First-principles data

Formula, Symmetry, Case, Functional, Remark, Result, experiment
ScWN3, P21/m, "Sc vacancy, in equilibrium with the phases into which the crystal would decompose", r2SCAN with HSE06 band edges, -, "formation energy (charge +3, Fermi level at VBM) 1.01 eV; formation energy (charge +2, Fermi level at VBM) 2.29 eV; formation energy (charge 0, Fermi level at VBM) 5.78 eV; formation energy (charge -1, Fermi level at VBM) 7.12 eV; formation energy (charge -3, Fermi level at VBM) 9.29 eV", -
LiAlGe, F-43m, interstitial H, r2SCAN with HSE06 band edges, -, transition level (+/-) above E_v 0.18 eV; transition level (+/-) below E_c 0.24 eV, -
Al₂Ca₂O₅, Ima2, -, r2SCAN meta-GGA, -, ΔE_f -3.31 eV atom⁻¹, "Al2Ca2O5 (phase not stated): formation enthalpy = -704 kcal/mol, or -3.39 eV/atom (298 K)"
Ag₂CdGeS₄(101), I-42m, "terminated by a half layer of Cd over S, from the bulk band edges", r2SCAN meta-GGA, -, electron affinity 4.72 eV, -
Nb₂O₁₄S₃, Pna2₁, "point defect C_O, 4a (0.21, 0.47, 0.04)", DD-RSH-CAM, -, double donor level (2+/+) above E_v 2.84 eV; double donor level (2+/+) below E_c 4.25 eV; donor level (+/0) above E_v 5.00 eV; donor level (+/0) below E_c 2.09 eV; acceptor level (0/-) above E_v 5.68 eV; acceptor level (0/-) below E_c 1.40 eV, -
BeHgSe₂(101), I-42d, "terminated by a half layer of Se over Hg, from the bulk band edges", r2SCAN meta-GGA, -, IP 6.10 eV, -
Bi₂O₂Se, I4/mmm, "point defect V_Bi⁰, in the bismuth-rich limit", r2SCAN meta-GGA, -, defect formation energy 3.56 eV, -
trigonal C₅V₆, -, dilute point defect Ba_V, r2SCAN meta-GGA, -, ΔH_sol at saturation 7.68 eV; solute-induced volume change 15.6 Å³ per solute atom, -
Au₃Pb₄Th₃, I-43d, -, r2SCAN meta-GGA, -, mean atomic volume 26.6 Å3/atom, -
ordered Sr₀.₅Ca₀.₅Te(21-34), R-3m, terminated by SrCaTe₂ over SrCaTe₂, r2SCAN+rVV10, -, outward shift δz of outer Te atoms with respect to mid-slab 0.07 Å; outward shift δz of outer Sr atoms with respect to mid-slab -0.10 Å; outward shift δz of outer Ca atoms with respect to mid-slab -0.28 Å, -
CaSi(BO3)2, R-3, "B on Si's site, in the growth that favours it most", r2SCAN with HSE06 band edges, further charges may be stable, midgap formation energy 2.05 eV, -
CaHAsO₄·H₂O, Pbcn, point defect V_O, DD-RSH-CAM, further charges may be stable, transition level (2+/0) above E_v 5.19 eV; transition level (2+/0) below E_c 3.83 eV, -
ordered ZnTe₀.₈S₀.₂, Imm2, small electron polaron, r2SCAN+rVV10, no self-trapped carrier was found, energy gain of the trapped state over the delocalized state 0.00 eV, -
Rh6Sn4B, P63/mmc, "(10-11) surface, ending in Rh3Sn2 over Sn and, on the other side, ending in Rh2Sn over B", r2SCAN meta-GGA, -, average surface energy 1.56 J/m²; average tensile surface stress (τ_11 + τ_22)/2 1.4 N/m, -
wurtzite OZn, P6₃mc, (Al_Zn–Si_Zn) defect complex, HSE06 hybrid DFT, shallow levels aren't counted, stable charge state for all Fermi levels in the gap 3 e, -
BeHgS₂, I-42d, point defect V_S, r2SCAN with HSE06 band edges, further charges may be stable, "zero-phonon line energy E_ZPL for capture of a hole by the defect with charge +1 1.46 eV; relaxation energy E_rel (hole capture, initial charge +1) 1.35 eV; average phonon energy ⟨ħω⟩ for hole trapping at a defect of charge +1 10 meV; lower-bound estimate of the Huang–Rhys parameter S for hole trapping in charge state +1 138.8; classical nonradiative hole-trapping barrier (defect charge +1 before capture) 0.00 eV", -